With HSE06 hybrid DFT, we obtain for VCr2SiC4 [P3m1] an enthalpy of formation of 0.47 eV per atom.

With HSE06 hybrid DFT, we obtain for Nb3Mo4Cu [I4/mmm] a DOS near EF (about ±0.2 eV) of 0.735 states/eV per atom, a Voigt–Reuss–Hill shear modulus of 50.43 GPa, a Young's modulus E in the Hill approximation of 140.6 GPa, a C11 of 298.2 GPa, a C12 of 194.9 GPa and a C13 of 171.1 GPa.

Calculations on Zr2MgIn [Pmmm] (cell parameters taken from Zr2ZnIn) with r2SCAN meta-GGA yield a λe-ph of 0.377 and an electron mean free path at 300 K of 6.709 nm.

Calculations on WCo3Si4 [R3] with HSE06 hybrid DFT (remark: without LO-TO splitting) yield a highest phonon wavenumber at q = 0 (without LO–TO splitting) of 478 cm^-1.

Calculations on Be5STe4 [Imm2] with GGA-PBEsol yield an effective mass of electrons of 0.37 m_0.

With r2SCAN meta-GGA, we obtain for ZrScInAl [I4/mmm] a DOS near EF (about ±0.4 eV) of 0.739 states/eV per atom, a maximum zone-centre vibrational frequency of the computational cell of 302.3 cm^-1 and a formation energy referenced to the P4/mmm phases of Zr2InAl and Sc2InAl of 23.32 meV/atom.

With GGA-PBEsol, we obtain for SrMgTi2N4 [P4mm] a V/N of 13.3 Å³/atom.

Calculations on Ga3NP2 [Imm2] with r2SCAN meta-GGA yield a Voigt–Reuss–Hill shear modulus of 68.20 GPa, a Young's modulus E in the Hill approximation of 169.3 GPa, a Poisson's ratio νH in the Hill approximation of 0.241, an empirical Vickers hardness estimate of 10.30 GPa and an isotropic aggregate VP of 6.546 km/s.

With r2SCAN+D3(BJ)-ATM, we obtain for Rb2AgAsF6 [Fm-3m] (remark: without LO-TO splitting) a highest phonon wavenumber at q = 0 (without LO–TO splitting) of 478 cm^-1.

Calculations on Ag2ZnSiS4 [Pc] with r2SCAN+D3(BJ)-ATM yield a V/N of 20.6 Å³/atom.

Calculations on ScZrAuZn [P4mm] with optB86b-vdW (remark: doubtful: it includes the strain energy of another functional's geometry) yield an enthalpy of formation of -0.51 eV per atom.

Calculations on NbVP [P-62m] with PBEsol+DMFT yield a largest paramagnetic-state d-shell local moment at long times of 0.189 μB, a maximum equal-time d-shell moment of 1.843 μB and a ratio of the quasiparticle effective mass to the band mass of 1.212.